Simulation summary

Ba₂LaInSe₄ [P2/m, #10], (111) face, Se termination above Ba₂LaInSe₂ by r²SCAN+rVV10 → theoretical band gap energy at the crystal face 0.22 eV
La₆FeCoIn₂ [I4mm, #107], (001) face, La₂In₂ termination above Fe by r2SCAN → work function 2.9 eV
LiBeP [P4/nmm, #129], P-site vacancy, growth conditions most conducive to defect formation by r²SCAN with HSE06 band edges → defect formation enthalpy with the Fermi energy at midgap 1.50 eV
δ-TaN, dilute Ni impurity by r2SCAN (remark: it replaces Ta; with a chemical potential of -0.6 eV for the replaced atom) → solution energy relative to the elemental solute 0.60 eV
InAlSe₃ [C2/m, #12] by r²SCAN+rVV10 → ΔE_hull 88 meV/atom, atomization energy per atom 3.66 eV/atom, mass density 4.74 g cm⁻³
4H-SiC [P63mc], Be on Si's site next to interstitial O by r2SCAN (remark: Be_Si–O_i can rearrange into a lower defect) → binding energy Eb ((Be_Si-Oᵢ) (q = 0) formed from Be_Si (q = -1) + Oᵢ (q = +1), positive if bound) 2.34 eV, binding energy Eb ((Be_Si-Oᵢ) (q = -1) formed from Be_Si (q = -1) + Oᵢ (q = 0), positive if bound) 1.55 eV, binding energy Eb ((Be_Si-Oᵢ) (q = -2) formed from Be_Si (q = -2) + Oᵢ (q = 0), positive if bound) 0.89 eV
RhSiTe [P2₁/c, #14], (010) face, Si termination above Te by r2SCAN → out-of-plane displacement of outer silicon atoms (positive away from the slab centre) -0.12 Å
PrCoGa [Pnma, #62], (001) face, Pr termination above Ga by r2SCAN (remark: 4f moments left out) → local moment on the cobalt atoms nearest the surface 1.36 μ_B
Mg₂InPN₄ [Pmn2₁, #31], (010) face, Mg₂N₂ termination above PN by r2SCAN → theoretical band gap energy at the crystal face 1.89 eV
Ba₂RuOF₆ [Cc, #9], (010) face, F termination above F and Ba, from the bulk band edges by HSE06 → conduction band minimum below the vacuum level 5.5 eV
Sr₂SmSbO₆ [P2₁/c, #14], O-site vacancy, Wyckoff 4e, x = 0.18, y = 0.03, z = 0.27 by r²SCAN with HSE06 band edges (remark: further charges may be stable) → E_ZPL (electron capture, initial charge +2) 2.83 eV, lattice reorganization energy λ (e⁻ capture, initial q = +2) 1.40 eV, ⟨ħω⟩ (e⁻ capture, initial q = +2) 46 meV, HR factor S, lower limit (e⁻ capture, charge state +2) 30.4, classical NMP barrier (e⁻ capture, initial charge state +2) 0.36 eV, PL peak position for radiative electron capture by the +2 charge state 1.43 eV
Mg2TeSe [Cm], F on Se's site, site 2a at 0.93 0 0.29, in the growth that favours it most by r²SCAN+rVV10 with HSE06 band edges → defect formation enthalpy with the Fermi energy at midgap 1.17 eV